First-principles data

Within HSE06, In4SSe (C2/m) (+2% biaxial strain in the (001) plane, other dimensions held) (remark: without LO-TO splitting) is found to have a highest Γ-point phonon frequency of 160 cm^-1.
L12 CoPt3 was studied in r2SCAN (remark: without LO-TO splitting), where its highest Γ-point phonon frequency equals 199 cm^-1.